Simulation summary

Crystal & Case & Functional & Remark & Result \\
\hline
amorphous In-Ga-Zn oxide (In:Ga:Zn = 4:1:1) & Ga atom (bonded to 4 O; 3.98 Å from the defect) at an O vacancy (charge 0; the missing O was bonded to 2 In, 1 Ga and 1 Zn; nearest metals Zn at 1.7 Å, Ga at 1.7 Å, In at 2.4 Å, In at 2.4 Å and Ga at 3.3 Å) & r2SCAN meta-GGA & such values missed their lab check; a learned potential made the glass & ⁷¹Ga quadrupolar coupling constant C_Q 9.5 MHz; EFG asymmetry parameter η 0.78 \\
In-Ga-O in the amorphous phase (In:Ga at. ratio 1:1) & Ga atom (bonded to 5 O; 3.98 Å from the defect) at an O vacancy (charge +2; the missing O was bonded to 1 In and 2 Ga; nearest metals Ga at 1.8 Å, In at 1.9 Å, Ga at 2.9 Å, Ga at 3.2 Å and In at 3.7 Å) & r2SCAN meta-GGA & such values missed their lab check; a learned potential made the glass & ⁷¹Ga quadrupolar coupling constant C_Q -22.1 MHz; EFG asymmetry parameter η 0.07 \\
amorphous In-Ga oxide (In:Ga = 1:5) & Ga atom (with a share of the trapped electrons; neighbours O at 1.89, 1.94 and 1.96 Å; nearest metal Ga at 2.55 Å; 1.41 Å from the defect) at an O vacancy (charge 0; the missing O was bonded to 3 Ga; nearest metals Ga at 1.4 Å, Ga at 1.7 Å, Ga at 2.8 Å, Ga at 3.1 Å and Ga at 3.3 Å) & r2SCAN meta-GGA & such values missed their lab check; a learned potential made the glass; includes a lasting rearrangement of the glass; the sign means little, as η is near 1 & ⁷¹Ga quadrupolar coupling constant C_Q 19.1 MHz; EFG asymmetry parameter η 0.89 \\
amorphous Ga-Zn oxide (Ga:Zn = 1:1) & Ga atom (bonded to 4 O; 2.93 Å from the defect) at interstitial H (charge -1; as a hydroxyl; nearest metals Zn at 2.4 Å, Ga at 2.5 Å, Ga at 2.6 Å, Zn at 2.6 Å and Ga at 2.9 Å) & LAK on r²SCAN geometries & such values missed their lab check; a learned potential made the glass; metals trap two of the electrons & ⁷¹Ga quadrupolar coupling constant C_Q -19.6 MHz \\